DFT results

LiScC (F-43m), -2% uniaxial strain along [111] / GGA-PBEsol / lowest optical phonon at the zone centre (negative if imaginary): 467.0 cm⁻¹